[WC] C54 TiSi₂ in Fddd, #70, under biaxial strain of +2% in the (001) plane: electronic density of states near the Fermi level (within about 0.2 eV) = 0.371 states/eV per atom
[DFT-PBE] CuInOS in Pmm2, #25: ΔHf = -0.65 eV per atom
[DFT (LDA)] TaNbC2 in P-6m2 (remark: without LO-TO splitting): highest-frequency Γ mode without LO–TO splitting = 702 cm-1
[DFT-PBEsol] Zr₄WC₅ in R-3m, #166, under biaxial strain of +2% in the (0001) plane: electronic density of states near the Fermi level (within about 0.2 eV) = 0.245 states/eV per atom, energy difference ΔE with respect to the unstrained lattice = 15.14 meV atom⁻¹, mean in-plane stress σ∥ (positive = tensile) = 9.916 GPa
[DFT-PBE] In₃GaTe₄ in I422, #97, under biaxial strain of +4.5% in the (001) plane: lattice constant a = 8.832 Å, c = 7.038 Å, calculated density = 5.593 g/cm³, mean distance to the closest neighbouring atom = 3.020 Å, minimum first-shell distance around In = 2.854 Å, largest In–ligand distance in the first coordination shell = 3.690 Å
[MACE-MPA-0 (machine-learned potential)] AuIn in P4/mmm, #123, +3% [001] uniaxial strain: energy difference ΔE with respect to the unstrained lattice = 0.348 meV atom⁻¹, uniaxial stress σ (positive in tension) = 0.090 GPa
[rigid-ion Morse (force field)] Mg₂TiGeO₆ in R3, #146, -1.6% [0001] uniaxial strain: energy difference ΔE with respect to the unstrained lattice = 2.122 meV atom⁻¹, uniaxial stress σ (positive in tension) = -4.138 GPa
[DFT-PBEsol] Y₂O₂Te in I4/mmm, #139, under biaxial strain of +1% in the (001) plane (remark: without LO-TO splitting): highest-frequency Γ mode without LO–TO splitting = 504 cm-1
[PET-OMat-S (machine-learned potential)] TaSiC2 in P3m1: G_Hill = 76.74 GPa, Young's modulus (Voigt–Reuss–Hill average) = 203.1 GPa, C11 = 332.5 GPa, C12 = 90.58 GPa, C13 = 120.7 GPa, C33 = 406.6 GPa
[DFT-PBE] Sc₃BTl in Pm-3m, #221: free-carrier plasma energy averaged over all directions = 2.627 eV, direction-averaged ρλ = 17.86 10⁻¹⁶ Ω m², Hill-averaged Poisson ratio = 0.212, longitudinal wave velocity of the polycrystalline aggregate = 5.154 km s⁻¹, transverse wave speed cT in a polycrystalline solid = 3.116 km s⁻¹, Debye temperature from elastic wave velocities = 373.8 K
[HSEsol] Mg4GeSiO8 in P3m1: theoretical energy band gap = 5.82 eV
[GW (G0W0@PBE)] WMoS₂Te₂ in P3m1, #156: theoretical energy band gap = 0.61 eV